Calculated properties

GGA-PBE predicts that Al6C3O2 (space group R-3m) (on the lattice of Al6C3N2) has a density of states within about 0.4 eV of the Fermi energy of 0.217 states/eV per atom.
r2SCAN+rVV10 predicts that GeBi2Ga2Te7 (space group P3m1, trigonal) (under 6 GPa) (remark: doubtful: the average over energy may be far from the value at the Fermi level itself, and can even change the other way) has a density of states within about 0.4 eV of the Fermi energy of 0.292 states/eV per atom.
GGA-PBEsol gives W2MoO9 (space group P4/mmm, tetragonal) a density of states within about 0.4 eV of the Fermi energy of 0.225 states/eV per atom.
GFN1-xTB (tight binding) gives Mo2Si5C7 (space group R3m, rhombohedral) (+1% equibiaxial strain in (0001)) a density of states within about 0.4 eV of the Fermi energy of 0.287 states/eV per atom.
vdW-DF-cx gives SnSi5C4Ge2 (space group P3m1, trigonal) (uniaxial strain ∥ [1-100]: -1.5%, transverse dimensions constant) a density of states within about 0.4 eV of the Fermi energy of 0.166 states/eV per atom.
GGA-PBEsol gives WS2 (space group P21/c, monoclinic) (-1% uniaxial deformation along [001]) a density of states within about 0.4 eV of the Fermi energy of 0.251 states/eV per atom, a strain energy of 0.925 meV/atom and a stress along the uniaxial loading direction (positive for tension) of -1.766 GPa.
MS2 gives LiMn4O8 (space group R-3m, rhombohedral) (remark: doubtful) a density of states within about 0.4 eV of the Fermi energy of 0.227 states/eV per atom and a spin polarization around the Fermi energy of -100 %.
GGA-PBEsol gives GeSi9C2 (space group Cm, monoclinic) (+3% biaxial strain in (010), no Poisson relaxation) a density of states within about 0.4 eV of the Fermi energy of 0.140 states/eV per atom, a strain energy of 24.01 meV/atom and an avg. in-plane stress (+ = tension) of 7.394 GPa.
GFN1-xTB (tight binding) gives TaNb3Se8 (space group P2/m, monoclinic) (+1.5% biaxial strain in (100), no Poisson relaxation) a density of states within about 0.4 eV of the Fermi energy of 1.292 states/eV per atom, a strain energy of 4.678 meV/atom and an avg. in-plane stress (+ = tension) of 2.312 GPa.
PW91 gives Co2OS (space group P-4m2, tetragonal) (NM calculation) a density of states within about 0.4 eV of the Fermi energy of 1.237 states/eV per atom.
LDA (VWN) gives RuCoNi2Si8 (space group Cmmm, orthorhombic) (+0.75% equibiaxial strain in (001)) a density of states within about 0.4 eV of the Fermi energy of 0.285 states/eV per atom.
SCAN gives CrMoN2 (space group Cm, monoclinic) (+2.4% equibiaxial strain in (100)) (remark: doubtful: the cells may differ in a second way, such as a distortion that only some of them made, so their differences needn't come from the stated change) a density of states within about 0.4 eV of the Fermi energy of 0.508 states/eV per atom.
LDA gives Ti4GeSi7 (space group C2, monoclinic) a density of states within about 0.4 eV of the Fermi energy of 0.354 states/eV per atom.
LDA predicts that W2MoReS8 (space group P-6m2, hexagonal) has a density of states within about 0.4 eV of the Fermi energy of 0.304 states/eV per atom.
vdW-DF2 predicts that BaCaSi4 (space group C2221, orthorhombic) (+0.75% equibiaxial strain in (010)) has a density of states within about 0.4 eV of the Fermi energy of 0.202 states/eV per atom.
GGA-PBEsol gives Mo12Pt2AgAl (space group P2/m, monoclinic) a density of states within about 0.4 eV of the Fermi energy of 0.837 states/eV per atom.
GGA-PBE predicts that Ta3Mo2VC6 (space group Pm) (-1.5% biaxial strain in the (100) plane) has a density of states within about 0.4 eV of the Fermi energy of 0.446 states/eV per atom, a strain energy of 9.928 meV/atom and an avg. in-plane stress (+ = tension) of -9.382 GPa.
GGA-PBE gives VW (space group R-3m, rhombohedral) (remark: doubtful) a density of states within about 0.4 eV of the Fermi energy of 0.833 states/eV per atom.
GGA-PBE predicts that Ba3HfNb2O9 (space group P4/mmm, tetragonal) has a density of states within about 0.4 eV of the Fermi energy of 0.175 states/eV per atom.
r2SCAN+rVV10 predicts that AuCu3Sn4 (space group Pmma) has a density of states within about 0.4 eV of the Fermi energy of 0.324 states/eV per atom.
GGA-PBEsol gives Ti2CoNi3Si6 (space group Amm2, orthorhombic) (+3% uniaxial deformation along [001]) a density of states within about 0.4 eV of the Fermi energy of 0.328 states/eV per atom, a strain energy of 4.518 meV/atom and a stress along the uniaxial loading direction (positive for tension) of 4.196 GPa.
LDA gives Ni4SiGe3 (space group Pmn21) (+3% uniaxial strain along [001], other dimensions held) a density of states within about 0.4 eV of the Fermi energy of 0.323 states/eV per atom and a stress along the uniaxial loading direction (positive for tension) of 6.166 GPa.
r²SCAN predicts that cubic ReO3 (space group Pm-3m, cubic) (Im-3 before structural optimization) has a density of states within about 0.4 eV of the Fermi energy of 0.224 states/eV per atom and an energy relative to the Pm-3m phase of -8.99 meV/atom.
r²SCAN gives BaPb3 (space group R-3m) (+0.75% shear strain between [0001] and [11-20]) a density of states within about 0.4 eV of the Fermi energy of 0.478 states/eV per atom, a strain energy of 0.114 meV/atom and a shear stress of 0.139 GPa.
r²SCAN predicts that sigma-phase Ta2Al (under 10 GPa) has a density of states within about 0.4 eV of the Fermi energy of 0.548 states/eV per atom.
GGA-PBEsol predicts that MoRuN2 (space group P-3m1, trigonal) (remark: doubtful: the cells may differ in a second way, such as a distortion that only some of them made, so their differences needn't come from the stated change) has a density of states within about 0.4 eV of the Fermi energy of 0.752 states/eV per atom.
GGA-PBEsol gives Cu7MnAs4 (space group P-42m) (at 1 GPa) a density of states within about 0.4 eV of the Fermi energy of 0.355 states/eV per atom, a spin polarization around the Fermi energy of 26.42 % and a largest on-site spin moment of 2.740 μ_B.
r²SCAN predicts that ZrMoSi4 (space group P2, monoclinic) has a density of states within about 0.4 eV of the Fermi energy of 0.264 states/eV per atom.
GGA-PBEsol gives Mo5CrN6 (space group C2/m, monoclinic) (-3% biaxial strain in (001), no Poisson relaxation) a density of states within about 0.4 eV of the Fermi energy of 0.521 states/eV per atom, a strain energy of 49.56 meV/atom and an avg. in-plane stress (+ = tension) of -29.51 GPa.
r2SCAN+D3(BJ) gives TaGe2Sb (space group P3m1, trigonal) a density of states within about 0.4 eV of the Fermi energy of 0.465 states/eV per atom.
GGA-PBEsol gives TiRu2NbO8 (space group Cmmm, orthorhombic) a density of states within about 0.4 eV of the Fermi energy of 0.530 states/eV per atom, a spin polarization around the Fermi energy of -13.94 % and a largest on-site spin moment of 0.505 μ_B.
PBE+rVV10L gives TaMoN2 (space group P-6, hexagonal) a density of states within about 0.4 eV of the Fermi energy of 0.518 states/eV per atom.